Pt16Au2Ag9 [C2/m], far pair
functional: HISS
density of states within about 0.4 eV of the Fermi level: 0.479 states/eV per atom

C1 P1 Ru2 Y1 [Cmcm], (100)-oriented surface, 7.5 Å thick film
functional: r2SCAN meta-GGA
calculated band gap: 0.0 eV

4H-carborundum, point defect Zn$_\text{Si}$ (site 2 of 2), 1/16 substitution
functional: r2SCAN meta-GGA
remark: doubtful: the moment doesn't fit the electron count, so bands are partly filled on this k-mesh
net spin moment of the cell: 0.801 μB
largest spin moment on one atom: 0.101 μB

Au1 Ba1 O2 [P6$_{3}$/mmc]
functional: r²SCAN+D3(BJ)
remark: doubtful: a missing or small moment may come from starting with too little spin, or none
calculated band gap: 0.0 eV

Al2 As1 In4 N5 [Cm], neutral point defect V$_\text{Al}$ (4-fold site), supercell of 36 atoms
functional: r2SCAN meta-GGA
mean outward shift of the defect site's first shell of neighbours: 0.372 Å
largest shift of a host atom: 0.541 Å

Ba1 Mg2 S3 [Immm], (010)-oriented surface, 10.3 Å thick film
functional: HSE06 hybrid DFT
electron affinity: 2.5 eV

ordered LiBiSe$_{0.25}$S$_{0.75}$ [Cm]
functional: r2SCAN meta-GGA
volume: 26 Å³/atom

Cu1 La3 O6 [Cmc2$_{1}$], neutral point defect La$_\text{i}$, supercell of 40 atoms
functional: DFT (PBEsol)
largest spin moment on one atom: 0.745 μB

CsRb4I5 [R-3m], Ba substituting for Rb (site 2 of 2), 1 in 12
functional: HSE06 hybrid DFT
remark: doubtful
net spin moment of the cell: 0.500 μB
largest spin moment on one atom: 0.112 μB

N3 W1 Y1 [Ama2], (100)-oriented surface, 3.7 Å thick film
functional: HSE06 hybrid DFT
surface energy: 1.2 J/m2

C4 Hf1 Nb1 Ti2 [Cm]
functional: DFT (PBEsol)
elastic Debye temperature: 746.7 K

Ga1 Pd2 Y1 [Pnma], (001)-oriented surface, 8.3 Å thick film
functional: r2SCAN meta-GGA
calculated band gap: 0.0 eV

iron monosilicide [Pm$\bar{3}$m], point defect Bi$_\text{Si}$, 1/16 substitution
functional: r2SCAN meta-GGA
remark: doubtful: the average over energy may be far from the value at the Fermi level itself, and can even change the other way
density of states within about 0.4 eV of the Fermi level: 0.646 states/eV per atom

Cu1 Ge2 Mg3 Sc3 [P$\bar{6}$2m], (10$\bar{1}$0)-oriented surface, 6.0 Å thick film
functional: DFT (PBEsol)
density of states within about 0.2 eV of the Fermi level: 0.548 states/eV per atom

europium dicarbide [I4/mmm], neutral point defect O$_\text{i}$, supercell of 24 atoms
functional: HSE06 hybrid DFT
density of states within about 0.4 eV of the Fermi level: 0.381 states/eV per atom
spin polarisation near the Fermi level: 90.09 %
net spin moment of the cell: 55.82 μB
largest spin moment on one atom: 6.746 μB

vanadium(IV) selenide [R3m], 2D sheet, 1-layer-thick film
functional: HSE06+D3
net magnetic moment: 0.3 μB/atom